Computed values

Formula & Space group & Case & Theory & Remark & Result \\
\hline
dissociation of adsorbed CHCCHCHCC into adsorbed CCCHCHCC and H on Mo(110) & - & - & harmonic transition-state theory on RPBE//rev-vdW-DF2 & - & base-10 logarithm of the forward reaction rate constant in s⁻¹ at 200 °C 1.5; base-10 logarithm of the forward reaction rate constant in s⁻¹ at 300 °C 3.6; base-10 logarithm of the forward reaction rate constant in s⁻¹ at 400 °C 5.0; log10 of the reverse rate constant in s⁻¹ at 300 °C, per site at unit coverages 3.4 \\
silanol-terminated SiO2 (α-cristobalite, (101) face) with 4.9 single ≡Si–OH sites per nm² & - & surface O atom (bonded to Si, and to Sn of the adsorbate; 0.4 Å below the adsorbate-free surface's top heavy atom) beside the adsorbed product of the step O-Sn(NMe2)3* + NH3 → O-Sn(NH2)(NMe2)2* + HNMe2 (earlier: Sn(NMe2)4 binds at O-H and loses NMe2 as HNMe2), surface coverage 0.61 nm⁻² & r²SCAN ΔSCF on r²SCAN+rVV10 geometries & its lab check passed, but had no case like this; the product may have lower forms & O 1s BE (vs. E_vac of the adsorbate-free surface, one-point calibration to experiment) 536.89 eV; O 1s core-level shift with respect to the substrate line -1.08 eV; initial-state contribution to the O 1s core-level shift relative to the substrate peak -0.46 eV; O 1s final-state shift vs. the substrate line -0.62 eV \\
6-atom Ti cluster on CH3-covered Si(111) with full coverage of one CH3 on each top-layer Si atom & - & most stable configuration found, no reaction with the surface & HSE06+D3(BJ)//r²SCAN+rVV10 & the same calculation in r2SCAN+rVV10 missed its lab check; an atom lies within the surface; may include a change of the surface itself; includes the cost of raising sunken adatoms to the surface; rests on an intact structure that is metastable against reacting with the surface; the program warned about an electronic state & binding energy per atom relative to isolated adatoms (positive = bound) -0.04 eV \\
hydroxylated (-111) surface of monoclinic HfO2 with 2.3 terminal OH/nm² and 2.3 bridging OH/nm² & - & band of the Hf-O stretch of OH bonded to Hf (mixed with the motion of the slab's own bonds; one mode per cell) at the reacting site before the step O-H* + ZnEt2 → O-ZnEt* + C2H6, 1.3 nm² surface cell & rev-vdW-DF2 & - & average bond length for the stretching mode 2.050 Å \\
Ir & Fm-3m & free-standing 1.09 nm thick (110) film, 8 atomic layers, with 9.5 H atoms/nm² adsorbed in an ordered layer on the top face, 300 K, current along [1-10] & PBEsol on rescaled r²SCAN geometries & not checked against measurements; for the clean film: a lower magnetic state may have been missed; for the clean film: functionals differ widely on its moments & ballistic conductance relative to the clean film along the same crystal direction 0.987 \\
a free-standing (100) film of 4 cation layers cut from tetragonal (P42/nmc) Hf0.5Zr0.5O2 & - & indexed on a 3.6 × 3.6 × 5.2 Å cell, Hf and Zr in alternate planes, bare & r²SCAN+rVV10 & not checked against measurements; the film left that phase as it relaxed, and what it became depends on the search & layer-averaged cation Bader charge (cation layer 1 from the surface, mean of top and bottom) 2.61 e; layer-averaged cation Bader charge (cation layer 2 from the surface, mean of top and bottom) 2.63 e \\
polar orthorhombic HfO2 (space group 29) with cation-site Sc at 12.5% and compensating O vacancies on 3.12% of the O sublattice & - & (111) film, 0% biaxial strain, one Hf28Sc4O62 SQS & r²SCAN+rVV10 & - & average volume per cation 33.15 Å^3; average anion off-centering along the polar direction, relative to the fluorite sites 0.243 Å; average in-plane stress (positive = tensile, negative = compressive) 0.7 GPa \\
hydroxylated m-ZrO2(-111) with 4.5 bridging OH/nm² & - & tricarbonyl(trimethylenemethane)ruthenium adsorbed, 1.33 nm² slab cell, gas phase at 10 Pa & transition-state theory on HSE06-D3(BJ)//r²SCAN+rVV10 & not checked against measurements & log₁₀ of the equilibrium fractional surface coverage of the undissociated molecule at 250 °C, reactions excluded -5.8 \\
Lu-substituted wurtzite GaN (16.7% cation-site substitution) & - & (0001) film, +3% epitaxial strain, one Ga40Lu8N48 SQS supercell, single-domain state & DFT (LDA) & the same calculation in r2SCAN+rVV10 missed its lab check & piezoelectric strain coefficient d33,f of a clamped thin film, normal to the film plane 8.12 pm/V \\
clean Si(001)-2×1, with one As atom just under the site & - & reaction AsH3(g) → AsH2* + H* (dissociative adsorption) at the two atoms of one dimer (bare Si and bare Si), 2.36 nm² cell & rev-vdW-DF2//r²SCAN+rVV10 & r2SCAN+rVV10 missed its lab check on barriers & Ea (relative to the adsorbed state) 0.63 eV; energy of the transition state above the separated reactants -0.20 eV; Ea,rev 1.91 eV \\
isolated As⁰–Os⁰ atom pair & - & most stable electronic state found within the spin-unrestricted approach & scalar-relativistic r²SCAN & - & ⟨S²⟩ at 0.8 Å 0.76; ⟨S²⟩ at 0.9 Å 0.76; ⟨S²⟩ at 1 Å 0.76; ⟨S²⟩ at 1.1 Å 0.75; ⟨S²⟩ at 1.2 Å 0.75; ⟨S²⟩ at 1.3 Å 0.76 \\
aqueous cleavage of the In-O bond of In(OH)2(H2O)-OGa(OH)2(H2O) (a cluster model of an oxide of In, Ga, Zn or Sn, such as IGZO or ITO) by F⁻ & - & 3 additional explicit waters, etchant concentration 1 mol/L, via initial coordination of the entering group to the metal & ωB97M-V/SMD//B3LYP-D4 & this method missed its lab check; includes the metal's uptake of water; the metal may hold too few waters; forms with a further bridge, which can be much lower, were left out & complexation free energy at 25 °C (reactant complex minus separated reactants) -24.1 kJ mol⁻¹; ΔG_TS1 relative to the sum of the isolated reactants (In–F bond making, T = 25 °C) 1.0 kJ mol⁻¹; ΔG(separated reactants → intermediate) at 25 °C, with the bond still intact and a new ligand other than water on the metal -39.5 kJ mol⁻¹; Gibbs free energy of TS2 (In–O bond cleavage) relative to the separated reactants at 25 °C -9.6 kJ mol⁻¹; G(product complex) − G(separated reactants) at 25 °C -15.2 kJ mol⁻¹ \\
amorphous In-Ga-Zn-O (In:Ga:Zn = 5:1:3) & - & Zn atom (bonded to 4 O; 3.96 Å from the defect) at an O vacancy holding one H (charge -1; as H on metal; the missing O was bonded to 2 In, 1 Ga and 1 Zn; nearest metals In at 1.8 Å, In at 1.9 Å, In at 2.7 Å, In at 3.3 Å and Ga at 3.6 Å) & DFT-r2SCAN & not checked against measurements; a learned potential made the glass; it may ionize in a larger cell; metals trap two of the electrons, and in HSE06 such forms are almost never as stable as charge +1; without the cell's charged background, about 0.2 eV higher per unit of positive charge; with the core hole its sign may differ & Zn 1s XPS binding energy shift (initial-state approximation) referenced to the mean of all Zn sites in the defect-free film 0.00 eV; ΔEB(Zn 1s, initial state) with respect to the same site in the defect-free cell -0.22 eV \\
a 5-atom Ag cluster on Ti(0001) & - & lowest form found, unreacted with the surface & DFT-PBEsol & the same calculation in r2SCAN+rVV10 missed its lab check; a larger cell may hold a lower, longer shape; the program warned about an electronic state; the slab's magnetism may be an artefact & single-atom removal energy, referenced to an isolated adatom on the surface 0.14 eV \\
monoclinic (P21/c) Hf0.5Zr0.5O2 with N on 1.56% of the anion sites and F on 1.56% of the anion sites & - & fully relaxed, single Hf16Zr16O62NF SQS & DFT-PBEsol & not checked against measurements & minimum pseudocubic lattice parameter 5.123 Å; bpc (apc ≤ bpc ≤ cpc) 5.189 Å; maximum pseudocubic lattice parameter 5.294 Å \\
interstitial O in amorphous In-Zn oxide (In:Zn = 5:1) & - & at a site where it rests at charge 0 as a peroxide ion, with O bonded to Zn at 1.98 Å, Zn at 2.05 Å, In at 2.22 Å, and O bonded to Zn at 2.01 Å, In at 2.42 Å, In at 2.44 Å, Fermi level at the conduction band minimum, against ½O2 & DD-PBE0 & a learned potential made the glass; not checked against measurements, and a related check on crystals missed; one site in one model; includes a lasting rearrangement of the glass & E_form, charge state -2 -0.74 eV \\
amorphous In2O3 (a-In2O3) & - & O atom (neighbours In at 2.14 Å (which has 5 O), In at 2.16 Å (5 O), In at 2.18 Å (6 O), In at 2.24 Å (5 O)), pristine, quenched model 1, 1 eV broadening, energies calibrated against the measured ZnO peak & LAK with a full core hole on r²SCAN geometries & not checked against measurements; a learned potential made the glass & peak absorption cross section at the oxygen K edge (1st peak out of 4) 1.04 Mb; absolute height of the 2nd of 4 peaks in the oxygen K-edge absorption spectrum 0.86 Mb; O K-edge XAS peak height (absolute cross section, 3rd of 4 peaks) 0.34 Mb; peak absorption cross section σ_peak at the oxygen K edge (4th peak out of 4) 0.32 Mb \\
change from [TiCl(OH)3(H2O)2] (distorted octahedron, spin multiplicity 1) to [TiCl(OH)3(H2O)] (trigonal bipyramid, spin multiplicity 1) in aqueous medium & - & reaction balanced with liquid water & PBE0-D3(BJ)/SMD//B3LYP-D4 with no outer waters & not checked against measurements & change in standard Gibbs free energy at 25 °C -0.1 kJ mol⁻¹ \\
clean Si-Co-Si trilayer-terminated CoSi2(111) & - & surface Si atom (bonded to H, 3 Co and 3 Si, and to Si of the adsorbate; 0.1 Å below the adsorbate-free surface's top heavy atom) beside reacted SiH3Cl (split into SiH3 (on Co and Si) and Cl (on Co and Si)), surface coverage 0.91 nm⁻² & RPBE ΔSCF on r²SCAN+rVV10 geometries & its lab check passed, but had no case like this; other products may be lower & Si 2p3/2 BE (vs. EF, one-point calibration to experiment) 99.53 eV; Si 2p3/2 core-level shift with respect to the substrate line 0.04 eV \\
4H-SiC & - & Cr replacing C, 2a site, CN = 4 (Si), d_avg = 1.89 Å & DD-RSH-CAM & this method missed its lab check on levels & PL FWHM (300 K, electron capture, initial charge +2) 0.49 eV \\
oxygen interstitial near the heterointerface of an amorphous Al2O3 film on amorphous InGa3Zn2O8 & - & 0.9 Å into the amorphous InGa3Zn2O8 from interface 2, bonded to 1 Al + 1 In + 1 O at charge +2, bonded to 1 Ga + 1 In + 1 Zn at charge -2 & DFT-HSE06 & one site in one model; a metastable level; the glass itself may hold the carrier; this method missed its lab check; includes rebonding & optical (vertical) transition level ε_opt(+1→0) with respect to the valence band maximum of amorphous InGa3Zn2O8 2.84 eV; Franck-Condon shift in the final state of the +1 → 0 charge transition 2.22 eV; total mass-weighted displacement, +1/0 13.8 amu^½ Å \\
RhCl adsorbed on the Rh(111) surface precovered with 7.9 × 10^14 O atoms/cm² & - & supercell area of 1.01 nm² & RPBE//rev-vdW-DF2 & the same calculation in rev-vdW-DF2 missed its lab check on clean surfaces; the layer rearranges into a higher form than its reference, and a lower one may exist; the search may have missed a lower arrangement of the layer & formation energy with Rh(s), HCl(g) and H2(g) as reference states 1.36 eV; adsorption energy difference from the bare surface (positive if weaker) 0.82 eV \\
dissociation of adsorbed CH2NH into adsorbed CH2N and H on Ru(0001) & - & - & harmonic transition-state theory on RPBE//rev-vdW-DF2 & - & base-10 logarithm of the forward reaction rate constant in s⁻¹ at 200 °C 6.2; base-10 logarithm of the forward reaction rate constant in s⁻¹ at 300 °C 7.4; base-10 logarithm of the forward reaction rate constant in s⁻¹ at 400 °C 8.3; log10 of the reverse rate constant in s⁻¹ at 300 °C, per site at unit coverages 1.2; reactive sticking coefficient at 300 °C (log10) -1.5 \\
2H-WSe2 & - & Ca replacing W & DD-RSH-CAM & - & shortest Ca–Se separation, defect charge 0 2.69 Å; displacement of Ca from the lattice site in charge state 0 0.03 Å; shortest Ca–Se separation, defect charge -1 2.69 Å; displacement of Ca from the lattice site in charge state -1 0.02 Å \\
substitutional Br on one Si site 2.7 Å below the Si-terminated IrSi(011) surface & - & indexed with b < a < c & rev-vdW-DF2 & a whole plane shifted sideways, so it may depend on the slab's size & height h of Br above the top atoms of the bare surface -2.57 Å; displacement Δr of Br from its nominal lattice site 0.17 Å; shortest Br–Ir distance 2.53 Å; shortest Br–Si distance 2.93 Å; net Bader charge of Br -0.05 e; max. host atom displacement 0.60 Å \\
BaAl2Si2 & Cmcm & r2SCAN-relaxed structure, a < c < b & r²SCAN with spin–orbit coupling & - & Sharvin conductance per unit area through the (001) plane 0.109 ×10¹⁵ S/m²; Sharvin conductance per unit area through the (100) plane 0.150 ×10¹⁵ S/m²; Sharvin conductance per unit area through the (010) plane 0.131 ×10¹⁵ S/m²; Sharvin conductance per unit area through the (110) plane 0.149 ×10¹⁵ S/m²; Sharvin conductance per unit area through the (101) plane 0.146 ×10¹⁵ S/m²; Sharvin conductance per unit area through the (011) plane 0.120 ×10¹⁵ S/m² \\
Co/Si-terminated CoSi(100) with one Co atom 3.0 Å below the surface replaced by C & - & relaxed C position: off-site & BEEF-vdW on rescaled rev-vdW-DF2 geometries & the same calculation in rev-vdW-DF2 missed its lab check on pure metals; the clean slab may be magnetic; metastable, as the impurity lies lower away from the site & ΔE_subst with CH4(g) → C + 2 H2(g) as the C source and ferromagnetic Co(s) as the Co sink 4.74 eV \\
LaCoSi3 & I4mm & r2SCAN structure & r²SCAN with spin–orbit coupling & - & a-axis ρ₀λ figure of merit in the constant-mean-free-path approximation 17.4 ×10⁻¹⁶ Ω m²; ρλ along the c axis at constant λ 19.1 ×10⁻¹⁶ Ω m²; ρλ product (constant mean free path, from the direction-averaged conductivity) 17.9 ×10⁻¹⁶ Ω m² \\
reaction Ti(N(CH3)2)3(Cp)* → Ti(cyclo[CCHCHCHCH])(N(CH3)2)3* + H* on N/Ti-terminated TiN(100) & - & - & harmonic transition-state theory on optB88-vdW//rev-vdW-DF2 & the same calculation in rev-vdW-DF2 missed its lab check on barriers & base-10 logarithm of the forward reaction rate constant in s⁻¹ at 200 °C 4.3; base-10 logarithm of the forward reaction rate constant in s⁻¹ at 300 °C 5.5; base-10 logarithm of the forward reaction rate constant in s⁻¹ at 400 °C 6.3; log10 of the reverse rate constant in s⁻¹ at 300 °C, per site at unit coverages -1.7; reactive sticking coefficient at 300 °C (log10) -4.3 \\
gas-phase dissociation Ru(CO)4(thf) → Ru(CO)4 + THF & - & thf: tetrahydrofuran & r²SCAN-D4//ωB97X-D3(BJ) & not checked against measurements & bond strength (BDE, 0 K) 0.71 eV \\
polar orthorhombic Hf0.5Zr0.5O2 (space group 29) with cation-site La at 6.25% and compensating O vacancies on 1.56% of the O sublattice & - & in-plane lattice fixed to the polar phase's (111) plane at -3% biaxial strain, most stable orientation of this phase, one Hf15Zr15La2O63 special quasirandom structure & r²SCAN+rVV10 & - & average Bader charge of La 2.14 e; average Bader charge of Hf 2.72 e; average Bader charge of Zr 2.67 e; average Bader charge of O -1.35 e \\
melt-quenched amorphous InGaZnO4 (quench rate 270 K/ps) & - & O atom (of a hydroxyl; neighbours Zn at 1.97 Å (which has 4 O), In at 2.29 Å (6 O), In at 2.50 Å (6 O); H at 0.987 Å; 0.99 Å from the defect) at interstitial H (charge -1; as a hydroxyl; nearest metals Zn at 2.2 Å, Zn at 2.3 Å, In at 2.5 Å, In at 2.6 Å and In at 2.7 Å) & DFT-r2SCAN & such values missed their lab check; a learned potential made the glass; metals trap two of the electrons, and in HSE06 such forms are almost never as stable as charge +1; includes a lasting rearrangement of the glass & C_Q(¹⁷O) -5.03 MHz; electric field gradient asymmetry parameter 0.62 \\